DFT results

[HSE06] La2NiAu3Ge4 (P-4m2), neutral Ge vacancy (site 2 of 3), 30-atom cell: D(E) averaged from about 0.4 eV below to about 0.4 eV above EF = 0.388 states/eV per atom
[PBEsol] LaZn₅Ga₂ (Immm), Al_Ga, sublattice concentration 1/8: D(E) averaged from about 0.4 eV below to about 0.4 eV above EF = 0.284 states/eV per atom
[HSE06] MgHf2Ir3 (P4/mmm), (101) surface, 12.0 Å film: D(E) averaged from about 0.2 eV below to about 0.2 eV above EF = 0.295 states/eV per atom
[r2SCAN] HfCoPtIn (R3m), V_In (q = 0), 32-atom supercell, referenced to the pure elements (remark: doubtful: it includes the strain energy of another functional's geometry): E_form = 3.02 eV
[r2SCAN] Mg₃Pt₁₂Ag (P4/mmm), Zn_Mg (site 1 of 2), sublattice concentration 1/6: substitution energy E_sub = 1.04 eV
[LDA] Zr₃TaSe₈, P_Se (site 4 of 4) in a sheet, 4.17% P-doped: D(E) averaged from about 0.4 eV below to about 0.4 eV above EF = 0.317 states/eV per atom
[HSE06] Li2TlMnBr6 (P-1), (100) surface, 5.2 Å film: total magnetic moment per atom = 0.40 μB/atom
[mBEEF] BaPt₂As₂ (I4/mmm), P_As, sublattice concentration 1/10 (remark: doubtful: it includes the strain energy of another functional's geometry): substitution energy E_sub = 0.09 eV
[r2SCAN] Tl₈S₂TeSe (P1̄): Hill shear modulus = 7.64 GPa, Hill-averaged Young's modulus = 19.80 GPa, highest Gamma-point phonon wavenumber of the calculated cell = 176.0 cm-1, energy relative to the composition-weighted average of Tl₄SSe and Tl₄STe in their C2/m forms = 2.441 meV per atom, Voigt-Reuss-Hill Poisson ratio ν_VRH = 0.296, longitudinal acoustic velocity (polycrystalline average) = 1.827 km/s
[PBEsol] Cd4Zn4S5Te3 (P3m1), neutral Zn vacancy (next to 3 S and 1 Te), 48-atom cell (remark: doubtful: the moment doesn't fit the electron count, so bands are partly filled on this k-mesh): total spin moment per cell = 1.105 Bohr magnetons, maximum site-projected spin moment = 0.133 Bohr magnetons
[r2SCAN] K₂PbSSe (P1̄), Sb_Se, sublattice concentration 1/6: total spin moment per cell = 1 Bohr magnetons, maximum site-projected spin moment = 0.374 Bohr magnetons
[PBEsol] Cu₄Al (I4/m), (110) slab, 12.2-Å-thick slab: D(E) averaged from about 0.2 eV below to about 0.2 eV above EF = 0.320 states/eV per atom